With DFT (r2SCAN), we obtain for AlMoNb$_2$ [P4$_2$/mmc] a computed band gap of 0.00 eV.

Calculations on PbCuOSe [P4/nmm] with DFT (r2SCAN) yield a difference in reflectivity between polarization directions at a wavelength of 555 nm of 4 points.

With r²SCAN+rVV10, we obtain for In$_3$CuSe$_5$ [P1] a κ$_{ph}$,a (300 K, r2SCAN BTE) of 3.06 W/m-K, a lattice thermal conductivity along the b axis at 300 K (BTE, r2SCAN) of 3.20 W/m-K, a c-axis lattice thermal conductivity at 300 K from the Boltzmann transport equation with r2SCAN of 3.58 W/m-K, a Λ$_{50}$ at 300 K (phonon BTE, r2SCAN) of 79.2 nm, a mean κ$_{lat}$ at 300 K with no phonon–isotope scattering (r2SCAN phonon BTE) of 3.28 W/m-K and a four-phonon contribution to the total scattering rate of heat-carrying phonons at 300 K (BTE, r2SCAN) of 12.0 %.

With r²SCANh, we obtain for Ge$_5$Si [Pbam] an E$_f$ of 0.04 eV/atom.

With r²SCAN+rVV10, we obtain for a (110) slab of NO$_2$F [C2/c] an E$_{surf}$ of 0.10 J m-2.

Calculations on SnNa$_2$S$_3$ [C2/m] with r²SCAN+rVV10 yield a bulk modulus B of 47 GPa.

Calculations on Be$_4$ZnSe$_5$ [R3m] with DFT (r2SCAN) yield an E$_f$ of -0.89 eV/atom.

Calculations on MoVCaSrO$_6$ [P2$_1$] with r²SCAN+U yield a magnetization M of 0.00 μ_B/atom.